1. rhombohedral InO6Sc3 in R3, no. 146: r2SCAN meta-GGA bulk modulus B 186 GPa
2. β′-MoO3 in P21/c, no. 14: r2SCAN meta-GGA bulk modulus B 34 GPa
3. monoclinic AuO3Sr2 in C2/m, no. 12: r2SCAN+rVV10 bulk modulus B 94 GPa
4. hexagonal Ga3Mo6N4 in P-6m2, no. 187: r2SCAN meta-GGA bulk modulus B 249 GPa
5. Ca8AlV3O16 in P-1: r2SCAN+U bulk modulus B 145 GPa
6. triclinic F22KrNb4 in P-1, no. 2: r2SCAN+rVV10 bulk modulus B 13 GPa
7. monoclinic Ge23Hf7Nb42 in Pm, no. 6: r2SCAN meta-GGA bulk modulus B 172 GPa
8. rhombohedral BiKO3 in R-3, no. 148: r2SCAN meta-GGA bulk modulus B 62 GPa
9. monoclinic B4Fe3V in P21/m, no. 11: r2SCAN meta-GGA bulk modulus B 250 GPa
10. orthorhombic Al6Mn in Cmcm, no. 63: r2SCAN meta-GGA bulk modulus B 91 GPa
11. tetragonal Al2Mg5Se4Te4 in I-4m2, no. 119: r2SCAN+rVV10 bulk modulus B 35 GPa
12. orthorhombic ordered In1.5Ga0.5O3 in Pmmn, no. 59: r2SCAN meta-GGA bulk modulus B 180 GPa